Compound & Symmetry & Case & Method & Result \\
\hline
Ga$_{3}$Ru$_{4}$V & I4/mmm & - & r2SCAN & r2SCAN square-wire resistivity ρ (w = 8 nm, T = 300 K, any SOC correction included) 30.0 μΩ·cm; Drude momentum relaxation time of electrons at 300 K in r2SCAN, with any spin-orbit coupling correction included 11.9 fs; r2SCAN Ziman electron-phonon resistivity at 77 K, SOC-corrected where applicable 2.69 μΩ·cm; Drude plasma frequency from r2SCAN, SOC-corrected where applicable 4.55 eV; r2SCAN phonon-limited temperature coefficient of resistivity α at 300 K with any correction for spin-orbit coupling 0.369 % per K; ratio of the largest to the smallest principal resistivity 1.45 \\
cubic In$_{2}$Ge$_{2}$O$_{7}$ & - & - & r²SCANh, of the electrons alone, at long wavelengths & linear birefringence 0.000; refr. index 2.015 \\
Nb$_{2}$Te$_{2}$Se & P2$_{1}$/m & - & r2SCAN & compression modulus 63 GPa \\
Cd$_{2}$SeS & I$\bar{4}$2d & temperature: 300 & r2SCAN & c-axis phonon thermal conductivity κ$_{ph}$ at T = 300 K (Boltzmann transport equation, r²SCAN meta-GGA) 7.75 W/(m·K) \\
double perovskite ReBa$_{2}$LiO$_{6}$ & - & - & r²SCAN, quasi-harmonic to first order & r2SCAN-calculated average linear thermal expansivity at T = 300 K 18.9 ppm/K; mode-averaged Grüneisen parameter at 300 K calculated with the r²SCAN functional 2.10; (∂P/∂T)_V at 300 K (r2SCAN) 5.15 MPa/K \\
Ca3CdO4 & Cmmm & - & r²SCANh & net magnetic moment μ 0.0 μ_B/atom \\
chalcopyrite CdSnP2 & I-42d & - & derived from AMSET without the carriers' screening of phonons (r²SCAN's bands fitted to HSE06's, with spin-orbit coupling), and from the phonons' Boltzmann equation (r²SCAN+rVV10) & p-type zT_max at 900 K with κ$_{lat}$ extrapolated from 300 K 0.69 \\
MgSc$_{2}$Th & P4/mmm & - & Meep, on r²SCAN & WGP extinction ratio at 365 nm 22.1 dB; wire grid polarizer transmission (365 nm) 67 % \\
Zr4N5 & C2/m & - & r2SCAN & second-highest principal plasma energy divided by the highest 0.67; integrated solar absorptance A$_{sol}$ of an optically flat surface 65 %; visible light transmittance of a film 10 nm thick 83 %; plasmonic quality factor −ε$_{1}$/ε$_{2}$ at 633 nm 0.00; reflectance at 633 nm 26 %; reflectance difference between polarizations at 633 nm 28 points \\
In$_{2}$Zn$_{3}$Te$_{6}$ & C2 & - & HSE06 & computed smallest valence-to-conduction band separation at the same k-point 1.57 eV \\
Y2O2Se & P-3m1 & - & PBEsol, with HSE06's band energies & hole momentum relaxation time 13 fs; c-axis hole mobility (tetragonal, trigonal or hexagonal crystal) 7 cm2/V·s; hole mobility along the highest-mobility axis (full matrix elements) 45 cm2/V·s; p-type Seebeck coefficient magnitude predicted by that model for 10¹⁸ carriers/cm³ 440 μV K⁻¹; HSE06 valence-band density-of-states mass 0.96 mₑ; in-plane (basal) mobility of electrons in a uniaxial crystal 53 cm2/V·s \\
D019 Cd$_{3}$Mg & - & - & MS2 & ρ$_{calc}$ 7.32 g/cm^3; N(E$_{F}$) 0.34 per eV per atom \\
TaZr$_{4}$N$_{4}$ & I4/m & - & r2SCAN & compression modulus 244 GPa \\
Cu2GaAlTe4 & I-4 & temperature: 300 & r2SCAN & c-axis phonon thermal conductivity κ$_{ph}$ at T = 300 K (Boltzmann transport equation, r²SCAN meta-GGA) 10.99 W/(m·K) \\
AlCo$_{2}$Si$_{2}$ & P$\bar{3}$m1 & - & r2SCAN & γ$_{min}$ for Γ-point modes with ω > 50 cm⁻¹ 1.32; Gruneisen parameter of the highest-frequency Gamma-point phonon 1.60; dω/dP of the highest-frequency Γ-point mode 3.65 cm⁻¹ per GPa; highest Γ-point phonon frequency without LO–TO splitting 440 cm^-1; pressure coefficient of the highest-frequency Raman mode 3.65 cm⁻¹ per GPa; bulk modulus under hydrostatic pressure 193 GPa \\
cristobalite-like GeSe$_{2}$(112) & I$\bar{4}$2d & - & r²SCAN+rVV10 & surface energy σ 0.5 J/m^2 \\